Simulation summary

[r²SCAN] W5SiB2 (#140): solar absorption efficiency of a flat surface = 30 %, −ε′/ε″ (633 nm) = 0.70, reflectance at 633 nm = 69 %, visible light transmission (VLT) at 10 nm film thickness = 26 %, reflectance contrast between polarisations at 633 nm = 1 points, ratio of the two largest principal plasma energies (smaller/larger) = 0.96
[r²SCAN] SrPd2Ge2 (I4/mmm): solar absorption efficiency of a flat surface = 40 %, −ε′/ε″ (633 nm) = 0.40, reflectance at 633 nm = 55 %, visible light transmission (VLT) at 10 nm film thickness = 50 %, reflectance contrast between polarisations at 633 nm = 21 points
[r²SCAN] MgRhSi (#62): solar absorption efficiency of a flat surface = 44 %, −ε′/ε″ (633 nm) = 0.28, reflectance at 633 nm = 57 %, visible light transmission (VLT) at 10 nm film thickness = 31 %, reflectance contrast between polarisations at 633 nm = 17 points, imaginary part of the interband dielectric function averaged over 800–2500 nm = 27.5
[r²SCAN] FrHg2 (#74): solar absorption efficiency of a flat surface = 61 %, −ε′/ε″ (555 nm) = 0.00, reflectance at 555 nm = 17 %, visible light transmission (VLT) at 10 nm film thickness = 71 %, reflectance contrast between polarisations at 555 nm = 7 points, ratio of the two largest principal plasma energies (smaller/larger) = 0.78
[r²SCAN+rVV10] AgTi2Si2N5 (#164): solar absorption efficiency of a flat surface = 59 %, −ε′/ε″ (633 nm) = 0.00, reflectance at 633 nm = 32 %
[r²SCAN+rVV10] BaSnGeH (P4/nmm): solar absorption efficiency of a flat surface = 51 %, −ε′/ε″ (633 nm) = 0.00, reflectance at 633 nm = 39 %
[r²SCAN] YPd2Si2 (#139): solar absorption efficiency of a flat surface = 39 %, −ε′/ε″ (633 nm) = 0.49, reflectance at 633 nm = 59 %, visible light transmission (VLT) at 10 nm film thickness = 43 %
[r²SCAN] Mg2Ru2Ge (#127): solar absorption efficiency of a flat surface = 49 %, −ε′/ε″ (633 nm) = 0.00, reflectance at 633 nm = 57 %, visible light transmission (VLT) at 10 nm film thickness = 28 %, reflectance contrast between polarisations at 633 nm = 24 points, ratio of the two largest principal plasma energies (smaller/larger) = 0.70
[r²SCAN+rVV10] BaGe2F (P4/nmm): solar absorption efficiency of a flat surface = 53 %, −ε′/ε″ (633 nm) = 0.00, reflectance at 633 nm = 34 %
[r²SCAN] CaPdSn (#62): solar absorption efficiency of a flat surface = 42 %, −ε′/ε″ (633 nm) = 0.18, reflectance at 633 nm = 53 %, visible light transmission (VLT) at 10 nm film thickness = 37 %, reflectance contrast between polarisations at 633 nm = 7 points, ratio of the two largest principal plasma energies (smaller/larger) = 1
[r²SCAN] Mg2Pd2Sn (#166): solar absorption efficiency of a flat surface = 38 %, −ε′/ε″ (633 nm) = 0.10, reflectance at 633 nm = 46 %, visible light transmission (VLT) at 10 nm film thickness = 41 %, reflectance contrast between polarisations at 633 nm = 20 points, ratio of the two largest principal plasma energies (smaller/larger) = 1
[r²SCAN] HfTi3CN3 (#221): solar absorption efficiency of a flat surface = 36 %, −ε′/ε″ (633 nm) = 0.84, reflectance at 633 nm = 55 %, reflectance contrast between polarisations at 633 nm = 0 points, ratio of the two largest principal plasma energies (smaller/larger) = 1
[r²SCAN+rVV10] CsAu (#194): solar absorption efficiency of a flat surface = 63 %, −ε′/ε″ (1064 nm) = 1.10, reflectance at 1064 nm = 48 %, visible light transmission (VLT) at 10 nm film thickness = 75 %, reflectance contrast between polarisations at 1064 nm = 67 points
[r²SCAN] NaIr2B2 (#70): solar absorption efficiency of a flat surface = 53 %, −ε′/ε″ (633 nm) = 0.00, reflectance at 633 nm = 44 %, visible light transmission (VLT) at 10 nm film thickness = 28 %, reflectance contrast between polarisations at 633 nm = 16 points, imaginary part of the interband dielectric function averaged over 800–2500 nm = 13.6
[r²SCAN] BaCu2Ge2 (#139): solar absorption efficiency of a flat surface = 46 %, −ε′/ε″ (532 nm) = 0.01, reflectance at 532 nm = 49 %, visible light transmission (VLT) at 10 nm film thickness = 29 %, reflectance contrast between polarisations at 532 nm = 9 points
[r²SCAN] TaIr (#51): solar absorption efficiency of a flat surface = 39 %, −ε′/ε″ (250 nm) = 0.07, reflectance at 250 nm = 50 %, visible light transmission (VLT) at 10 nm film thickness = 21 %, reflectance contrast between polarisations at 250 nm = 1 points
[r²SCAN] CaBe2Ge2 (#129): solar absorption efficiency of a flat surface = 48 %, −ε′/ε″ (633 nm) = 0.00, reflectance at 633 nm = 39 %, visible light transmission (VLT) at 10 nm film thickness = 38 %, reflectance contrast between polarisations at 633 nm = 1 points
[r²SCAN+rVV10] BaCuSn2 (#63): solar absorption efficiency of a flat surface = 47 %, −ε′/ε″ (633 nm) = 0.00, reflectance at 633 nm = 49 %, visible light transmission (VLT) at 10 nm film thickness = 31 %, reflectance contrast between polarisations at 633 nm = 8 points, ratio of the two largest principal plasma energies (smaller/larger) = 0.96
[r²SCAN] PdPb (#194): solar absorption efficiency of a flat surface = 25 %, −ε′/ε″ (633 nm) = 1.66, reflectance at 633 nm = 78 %, visible light transmission (VLT) at 10 nm film thickness = 35 %, reflectance contrast between polarisations at 633 nm = 13 points, ratio of the two largest principal plasma energies (smaller/larger) = 1
[r²SCAN] Y3AsS2 (#166): solar absorption efficiency of a flat surface = 56 %, visible light transmission (VLT) at 200 nm film thickness = 1 %
[r²SCAN] MgAg5Zn4 (#12): solar absorption efficiency of a flat surface = 23 %, −ε′/ε″ (633 nm) = 0.99, reflectance at 633 nm = 75 %, visible light transmission (VLT) at 10 nm film thickness = 20 %, reflectance contrast between polarisations at 633 nm = 5 points, ratio of the two largest principal plasma energies (smaller/larger) = 0.98